Calculated properties

r²SCAN run on Hf6Ti6AlIn3 (Fmm2) finished: mean distance from In to its 12 nearest neighbours = 3.045 Å
r²SCAN run on Au8Ag2InSn (C2/m) finished: mean distance from In to its 12 nearest neighbours = 2.947 Å, mean distance from Sn to its 12 nearest neighbours = 2.967 Å
PBEsol run on Co5InRhNi (Pm, No. 6) finished: mean distance from In to its 12 nearest neighbours = 2.665 Å, mean distance from Rh to its 12 nearest neighbours = 2.638 Å
r²SCAN run on AgCu2Al3In (Amm2, No. 38) finished: mean distance from In to its 12 nearest neighbours = 2.911 Å